polar orthorhombic (Pca21) ZrO2 with N on 3.12% of the anion sites and compensating vacancies on 1.56% of the O sites, (111) film at +2% biaxial strain, Zr32O61N2 cell, single domain, axis 1 the long one and 3 along the polarization as counted from fluorite by LDA (remark: not checked against measurements) => piezoelectric stress coefficient e33 -1.23 C/m2, piezoelectric stress coefficient e31 -1.25 C/m2, piezoelectric stress coefficient e32 -1.53 C/m2, piezoelectric stress coefficient e15 -0.16 C/m2, piezoelectric stress coefficient e24 0.84 C/m2
wurtzite Ga0.75Sc0.25N alloyed with B at 8.33% of the cation sites, σ = 0, monodomain, single SQS configuration, Ga32Sc12B4N48 by HSE06 (remark: not checked against measurements) => piezoelectric stress coefficient e33 1.49 C/m2, piezoelectric stress coefficient e31 -0.41 C/m2, piezoelectric stress coefficient e15 -0.25 C/m2, effective piezoelectric stress coefficient e31,f of a clamped film -1.03 C/m2
wurtzite GaN alloyed with Mg and Hf at 8.33% and 8.33% of the cation sites, respectively, (0001) film, +2% biaxial strain, one Ga40Mg4Hf4N48 SQS, single-domain by PBEsol (remark: not checked against measurements) => piezoelectric stress coefficient e33 1.57 C/m2, piezoelectric stress coefficient e31 -0.32 C/m2, piezoelectric stress coefficient e15 -0.18 C/m2, effective piezoelectric stress coefficient e31,f of a clamped film -0.87 C/m2
wurtzite Al0.75Sc0.25N alloyed with Y at 12.5% of the cation sites, σ = 0, monodomain, single SQS configuration, Al30Sc12Y6N48 by HSE06 (remark: not checked against measurements) => piezoelectric stress coefficient e33 2.59 C/m2, piezoelectric stress coefficient e31 -0.75 C/m2, piezoelectric stress coefficient e15 -0.27 C/m2, effective piezoelectric stress coefficient e31,f of a clamped film -2.40 C/m2
polar orthorhombic ZrO2 (space group 29) with cation-site Ca at 3.12% and compensating O vacancies on 1.56% of the O sublattice, (001)-oriented film, ε = 0% (biaxial), one Zr31CaO63 special quasirandom structure, monodomain, x1 along the long cell axis, x3 along P referenced to fluorite by PBEsol (remark: not checked against measurements) => piezoelectric stress coefficient e33 -1.38 C/m2, piezoelectric stress coefficient e31 -1.24 C/m2, piezoelectric stress coefficient e32 -1.73 C/m2, piezoelectric stress coefficient e15 -0.21 C/m2, piezoelectric stress coefficient e24 0.73 C/m2
wurtzite GaN alloyed with Sc at 20.8% of the cation sites, σ = 0, monodomain, single SQS configuration, Ga38Sc10N48 by HSE06 (remark: not checked against measurements) => piezoelectric stress coefficient e33 1.27 C/m2, piezoelectric stress coefficient e31 -0.47 C/m2, piezoelectric stress coefficient e15 -0.27 C/m2, effective piezoelectric stress coefficient e31,f of a clamped film -0.97 C/m2
wurtzite Al0.67Sc0.33N with Hf on 2.08% of the cation sites and C on 2.08% of the anion sites, stress-free, one quasi-random Al31Sc16HfCN47 cell, single domain by LDA (remark: not checked against measurements) => piezoelectric stress coefficient e33 3.15 C/m2, piezoelectric stress coefficient e31 -0.84 C/m2, piezoelectric stress coefficient e15 -0.22 C/m2, effective piezoelectric stress coefficient e31,f of a clamped film -3.38 C/m2
polar orthorhombic Hf0.5Zr0.5O2 (space group 29) with cation-site La at 6.25% and compensating O vacancies on 1.56% of the O sublattice, (111)-oriented film, ε = -2% (biaxial), one Hf15Zr15La2O63 special quasirandom structure, monodomain, x1 along the long cell axis, x3 along P referenced to fluorite by r²SCAN (remark: not checked against measurements) => piezoelectric stress coefficient e33 -1.49 C/m2, piezoelectric stress coefficient e31 -1.27 C/m2, piezoelectric stress coefficient e32 -1.74 C/m2, piezoelectric stress coefficient e15 -0.18 C/m2, piezoelectric stress coefficient e24 0.67 C/m2
wurtzite AlN with Ca on 25% of the cation sites and Ti on 25% of the cation sites, stress-free, one quasi-random Al24Ca12Ti12N48 cell, single domain by r2SCAN+rVV10 (remark: not checked against measurements) => piezoelectric stress coefficient e33 1.81 C/m2, piezoelectric stress coefficient e31 -0.54 C/m2, piezoelectric stress coefficient e15 -0.28 C/m2, effective piezoelectric stress coefficient e31,f of a clamped film -1.61 C/m2
polar orthorhombic (Pca21) Hf0.5Zr0.5O2 with Y on 6.25% of the cation sites, Ga on 6.25% of the cation sites and compensating vacancies on 3.12% of the O sites, stress-free, one quasi-random Hf14Zr14Y2Ga2O62 cell, single domain, axis 1 the long one and 3 along the polarization as counted from fluorite by r²SCAN (remark: not checked against measurements) => piezoelectric stress coefficient e33 -0.94 C/m2, piezoelectric stress coefficient e31 -1.11 C/m2, piezoelectric stress coefficient e32 -1.58 C/m2, piezoelectric stress coefficient e15 -0.02 C/m2, piezoelectric stress coefficient e24 0.71 C/m2
Be,O-codoped wurtzite Al0.75Sc0.25N with 2.08% of the cation sites occupied by Be and 2.08% of the anion sites by O, σ = 0, monodomain, single SQS configuration, Al35Sc12BeN47O by r²SCAN (remark: not checked against measurements) => piezoelectric stress coefficient e33 2.19 C/m2, piezoelectric stress coefficient e31 -0.67 C/m2, piezoelectric stress coefficient e15 -0.24 C/m2, effective piezoelectric stress coefficient e31,f of a clamped film -1.79 C/m2
polar orthorhombic Hf0.5Zr0.5O2 (space group 29) with cation-site Gd at 6.25% and compensating O vacancies on 1.56% of the O sublattice, (001)-oriented film, ε = +2% (biaxial), one Hf15Zr15Gd2O63 special quasirandom structure, monodomain, x1 along the long cell axis, x3 along P referenced to fluorite by LDA (remark: not checked against measurements) => piezoelectric stress coefficient e33 -2.07 C/m2, piezoelectric stress coefficient e31 -1.96 C/m2, piezoelectric stress coefficient e32 -1.69 C/m2, piezoelectric stress coefficient e15 -0.38 C/m2, piezoelectric stress coefficient e24 0.56 C/m2